Crystal & Symmetry & Case & Functional & Remark & Result \\
\hline
Sc$_{2}$PtGa$_{3}$ & Fmmm & - & r2SCAN & - & field gradient Vzz (Pt) 27.7 ×10²¹ V/m²; field gradient's asymmetry (Pt) 0.00 \\
Na2Ti3O7 & P21/m & at 300 K & r2SCAN & - & median speed (heat carriers along the worst direction) 2.7 km/s; median lifetime (heat carriers along the worst direction) 6.0 ps \\
BaLaIr & R-3m & - & r2SCAN+rVV10 & - & field gradient Vzz (Ir) -4.88 ×10²¹ V/m²; field gradient's asymmetry (Ir) 0.00; quadrupole coupling size (Ir) 96.3 MHz; highest NQR line (Ir) 48.1 MHz \\
Os$_{2}$OF$_{8}$ & C2/m & - & r2SCAN+rVV10 shifted to the HSE06 gap & - & Abbe number 7.9 \\
SrCa$_{2}$O$_{3}$ & P-3m1 & p-type carriers & r2SCAN + SOC & - & highest power factor over relaxation time (300 K) 22 ×10¹⁰ W/(m K² s) \\
high-pressure clinoenstatite (magnesium metasilicate) & C2/c & Co incorporated on the Mg sublattice (Co$_{\mathrm{Mg}}$), at (0, 0.1, 0.25) on a 4e lattice site & r2SCAN with HSE06 band edges & - & transition level above valence band (+2/+1) 0.11 eV \\
half-Heusler ScAuSn & F-43m & H interstitial defect (H$_{\mathrm{i}}$) & HSE06 & - & transition level above valence band (0/-1) 0.03 eV; transition level below conduction band (0/-1) 0.28 eV \\
bilayer with PbI$_{2}$ on top of HfS$_{2}$ & - & - & r2SCAN+rVV10 with HSE06 band edges & - & electron barrier from the lower sheet into the upper 0.546 eV \\
coesite (SiO2) & C2/c & Fe on Si's site, site 8f at 0.22 0.41 0.46, in the growth that favours it most & r2SCAN with HSE06 band edges & - & formation energy with Fermi level in mid gap 1.12 eV \\
RhPd$_{12}$Pt$_{3}$ & P4/mmm & - & r2SCAN + SOC & - & magnetic anisotropy constant 0.90 MJ/m³; magnetic anisotropy energy 1.3 meV per magnetic atom; magnetic anisotropy field 7.0 T; magnetic hardness parameter 3.30; bound on the energy product 21 kJ/m³ \\
La$_{2}$AgCuO$_{2}$Se$_{2}$ & P-4m2 & - & GW (G₀W₀@r2SCAN) & - & calculated least direct gap 2.53 eV; calculated band gap with spin-orbit coupling 2.46 eV; calculated least direct gap with spin-orbit coupling 2.46 eV \\
Hf$_{3}$NiIr$_{2}$GaAl$_{2}$ & Amm2 & 193Ir Mössbauer parameters & r2SCAN & - & quadrupole splitting (Ir) 6.91 mm/s; field gradient Vzz (Ir) 44.4 ×10²¹ V/m²; field gradient's asymmetry (Ir) 0.22 \\
LiAc$_{4}$AuO$_{8}$ & Cmmm & - & r2SCAN & - & field gradient Vzz (Au) 21.2 ×10²¹ V/m²; field gradient's asymmetry (Au) 0.01 \\
Fe$_{2}$TiSi & Fm-3m & electron transport & HSE06 + SOC & - & Seebeck coefficient at 300 K (doping 1e+18 per cm³) -528 μV/K; Seebeck coefficient at 300 K (doping 1e+19 per cm³) -335 μV/K; Seebeck coefficient at 300 K (doping 1e+20 per cm³) -179 μV/K; Seebeck coefficient at 300 K (doping 1e+21 per cm³) -143 μV/K \\
Zr2Pt2Cu2InAl & P-4m2 & - & r2SCAN & - & field gradient Vzz (Pt) 6.33 ×10²¹ V/m²; field gradient's asymmetry (Pt) 0.69 \\
Zr2MnNi9 & P4/mmm & - & r2SCAN + SOC & - & orbital moments (spins along c, Mn) 0.015 μB; orbital moments (spins along a, Mn) 0.014 μB \\
ZrRhAu$_{2}$ & I4/mmm & - & r2SCAN & - & field gradient Vzz (Au) -6.98 ×10²¹ V/m²; field gradient's asymmetry (Au) 0.00; quadrupole coupling size (Au) 92.3 MHz; highest NQR line (Au) 46.2 MHz \\
SrGaSbO & P6$_{3}$mc & - & r2SCAN + SOC & - & undoped Seebeck coefficient (a, 600 K) 36 μV/K \\
Y$_{2}$HfAu$_{6}$ & C2/m & - & r2SCAN & - & field gradient Vzz (Hf) -1.21 ×10²¹ V/m²; field gradient's asymmetry (Hf) 0.96; quadrupole coupling size (Hf) 98.7 MHz; highest NQR line (Hf) 19.0 MHz \\
PbB4O7 & Pmn21 & electrons & r2SCAN + SOC & - & Seebeck coefficient at 300 K (doping 1e+21 per cm³) -15 μV/K \\
Sr$_{2}$Bi$_{2}$O$_{2}$Se$_{3}$ & C2/m & Se vacancy (V$_{\mathrm{Se}}$), Wyck. 4i, x/a = 0.37, y/b = 0, z/c = 0.29 & DD-RSH-CAM & further charges may be stable & transition level above valence band (+2/0) 0.95 eV; transition level below conduction band (+2/0) 0.85 eV \\
beta-SrCN2 & R-3m & at 300 K & r2SCAN & - & four phonon percent of heat carrying phonons scattering 11; tunnelling percent of conductivity 1 \\
Li2CoFeO4 & Imma & - & r2SCAN+U & - & electron mass (along b) 0.86 m_e; electron mass (along a) 8.2 m_e \\
CuGaTeS & Cc & - & r2SCAN & - & hole polaron mass 0.43 m_e \\